DFT results

Calculations on Be2MgHgSe4 (I-4) with DFT (r2SCAN) yield a static dielectric constant κ of 10.5. With DFT-PBEsol, we obtain for Ga2Al3InN6 (Cm, monoclinic) a static dielectric constant κ of 10.1. Calculations on Zn4As2IBr (I-4, tetragonal) (+0.8% (100) biaxial strain) with DFT (r2SCAN) yield a static dielectric constant κ of 16.5. With DFT-PBEsol, we obtain for Sn3Cd2O8 (C2/m, monoclinic) (remark: doubtful) a static dielectric constant κ of 10.9.